- hydroxylated α-cristobalite SiO2(101) with 4.9 single silanols per nm², reaction O-HfCl3* + glycol → O-HfCl2(OCH2CH2OH)* + HCl (co-reactant's ligand exchange; following O-H* + HfCl4 → O-HfCl3* + HCl; the grafted Hf is bonded to one O and one OH of the surface), 1.63 nm² surface cell: RPBE//r²SCAN+rVV10 (remark: r2SCAN+rVV10 missed its lab check on barriers; a lower path may exist) activation barrier relative to the adsorbed state 0.68 eV, ΔE‡ measured from the infinitely separated reactants 0.14 eV, reverse barrier from the adsorbed products 0.21 eV, effective energy barrier including the desorption step (largest climb from any state to any later state) 0.68 eV
- Si(110) with one H atom bonded to every first-layer Si atom, reaction Si-H* + MoO2Cl2 → Si-MoO2Cl* + HCl (ligand exchange on a hydrogen-ended surface), 1.25 nm² surface cell: r²SCAN+rVV10 (remark: not checked against measurements) activation barrier relative to the adsorbed state 1.80 eV, ΔE‡ measured from the infinitely separated reactants 1.47 eV, reverse barrier from the adsorbed products 0.84 eV, effective energy barrier including the desorption step (largest climb from any state to any later state) 1.80 eV